We ran r2SCAN meta-GGA on Cu<sub>4</sub>Hf<sub>3</sub> in I4/mmm and found that its G is 59.9 GPa, its Young's modulus is 157 GPa, its Poisson's ratio σ is 0.31, its density is 11.8 g/cm3, its bulk modulus of elasticity is 140 GPa and its A<sub>U</sub> is 0.43.